FeNiB2 [Imma, no. 74], biaxially strained by +1.5% in the (001) plane by DFT-PBE => net magnetic moment 0.20 μB per atom
CuCrO2 [C2/m] by DFT-r2SCAN => net magnetic moment 0.00 μB per atom
CoBi2GeO6 [R3, no. 146] by LDA+U => net magnetic moment 0.30 μB per atom
Ni2ReO6 [P42/mnm] by DFT-r2SCAN => net magnetic moment 0.33 μB per atom
Sc2MnS4Cl2 [I4/mmm] by DFT (LDA) => net magnetic moment 0.33 μB per atom
Co2Pd [P-3m1, no. 164], biaxially strained by -0.75% in the (0001) plane by DFT (LDA) => net magnetic moment 1.20 μB per atom
Co2Pt3PdNi2 [Pmm2, no. 25] by optB88-vdW => net magnetic moment 0.84 μB per atom
RuCu3 [Fm-3m, no. 225] by DFT-PBE => net magnetic moment 0.35 μB per atom